GaAlNAs (space group Pmn2₁, #31) / MACE-MPA-0 (machine-learned potential) / formation energy from the elements -0.4 eV per atom
MgRuAgSi (space group F-43m, #216) / SCAN / formation energy from the elements -0.1 eV per atom
KSrRhF₆ (space group P312, #149) / r²SCAN-L / formation energy from the elements -2.8 eV per atom
WNiIrRh (space group I-4m2, #119) / PET-OMat-S (machine-learned potential) / formation energy from the elements -0.2 eV per atom
Sn₃As₂Se₆ (space group P-3, #147) / DFT-r2SCAN / formation energy from the elements -0.2 eV per atom
MnIn (space group P6/mmm, #191) / DFT-r2SCAN / formation energy from the elements 0.0 eV per atom
BaAg2 (space group P6/mmm) / DFT-r2SCAN / formation energy from the elements -0.3 eV per atom
OsIr₇ (space group Fm-3m, #225) / optB86b-vdW / formation energy from the elements 0.0 eV per atom
In7As2Sb5 (space group R3m) / DFT-HSE06 / formation energy from the elements -0.2 eV per atom
C₂BiO₃ (space group C2/m, #12) / r²SCAN+D4 (remark: doubtful: it includes the strain energy of another functional's geometry) / formation energy from the elements -0.9 eV per atom
Ga₃AsSb₂ (space group Cmc2₁, #36) / PET-OMat-S (machine-learned potential) / formation energy from the elements -0.2 eV per atom
Ti3NiPd2Ge3 (space group Amm2) / DFT-PBEsol / formation energy from the elements -0.7 eV per atom